Within DFT-HSE06, RbLi₂ScP₂ (P-3m1, no. 164) is found to have a calculated minimum direct energy gap of 1.657 eV.
Within DFT-PBEsol, tetragonal ordered In$_{0.5}$Al$_{0.5}$Sb (P-4m2) ((001) in-plane biaxial strain of +2%) is found to have a calculated minimum direct energy gap of 0.430 eV.